{"formula": "Sc3GaN4", "sg": "Pm-3m", "xc": "r2SCAN", "energy of mixing from ScN and GaN in the Fm-3m structure [meV/atom]": 65.92}
{"formula": "ScGaN2", "sg": "P4/mmm", "xc": "PBEsol", "energy of mixing from ScN and GaN in the Fm-3m structure [meV/atom]": 93.63}